First-principles data

gaseous BiH2(SH)
functional: PBE0-D3(BJ)
dipole moment of the molecule, μ: 2.44 D
HOMO level: -7.11 eV
theoretical E_gap (HOMO-LUMO): 5.64 eV
zero-point energy (ZPE): 56.2 kJ/mol
absolute entropy at 298 K (standard state): 304 J/(mol K)
harmonic IR peak position of the most intense band: 1824 1/cm

gaseous GaF2, name: gallium difluoride
functional: ωB97M-V without VV10//ωB97X-D3(BJ)
permanent dipole moment (PDM): 2.57 D

an isolated pair of neutral Br and Bi atoms, lowest electronic state found, positive if the Bi end is positive
functional: scalar-relativistic r2SCAN
dipole moment μ at an interatomic distance of 0.8 Å: -2.85 D
dipole moment μ at an interatomic distance of 0.9 Å: -2.34 D
dipole moment μ at an interatomic distance of 1 Å: -2.07 D
dipole moment μ at an interatomic distance of 1.1 Å: -2.02 D
dipole moment μ at an interatomic distance of 1.2 Å: -2.10 D
dipole moment μ at an interatomic distance of 1.3 Å: -2.21 D

two-atom system of uncharged Ar and Ag in free space, lowest-lying state found, taken as positive with the positive pole at Ag
functional: scalar-relativistic r2SCAN
dipole moment μ at an interatomic distance of 2 Å: -2.78 D
dipole moment μ at an interatomic distance of 2.2 Å: -2.52 D
dipole moment μ at an interatomic distance of 2.4 Å: -2.12 D
dipole moment μ at an interatomic distance of 2.6 Å: -1.70 D
dipole moment μ at an interatomic distance of 2.8 Å: -1.31 D
dipole moment μ at an interatomic distance of 3 Å: -0.97 D

an isolated pair of neutral Ga and As atoms, lowest electronic state found, positive if the As end is positive
functional: scalar-relativistic r2SCAN
dipole moment μ at an interatomic distance of 0.25 Å: 2.85 D
dipole moment μ at an interatomic distance of 0.3 Å: 0.16 D
dipole moment μ at an interatomic distance of 0.35 Å: 0.21 D
dipole moment μ at an interatomic distance of 0.4 Å: 0.28 D
dipole moment μ at an interatomic distance of 0.45 Å: 1.53 D
dipole moment μ at an interatomic distance of 0.5 Å: 0.97 D

gaseous TaCl2(OH)3
functional: PBE0-D3(BJ)
dipole moment of the molecule, μ: 2.41 D
HOMO level: -8.65 eV
theoretical E_gap (HOMO-LUMO): 6.45 eV
zero-point energy (ZPE): 111.2 kJ/mol
absolute entropy at 298 K (standard state): 418 J/(mol K)
harmonic IR peak position of the most intense band: 3976 1/cm

gaseous Al(MeCp)I2
functional: PBE0-D3(BJ)
static dipole moment: 4.39 D
HOMO energy: -6.80 eV
theoretical ΔE_HOMO-LUMO: 5.43 eV
zero-point energy (ZPE): 299.8 kJ/mol
standard molar entropy S°_m(298 K): 456 J/(mol K)

gaseous Pd(dmae)2, dmae: 2-dimethylaminoethoxo
functional: PBE0-D3(BJ)
dipole moment of the molecule, μ: 0.44 D
HOMO level: -5.18 eV
theoretical E_gap (HOMO-LUMO): 4.89 eV
zero-point energy (ZPE): 765.0 kJ/mol
absolute entropy at 298 K (standard state): 496 J/(mol K)
harmonic IR peak position of the most intense band: 3015 1/cm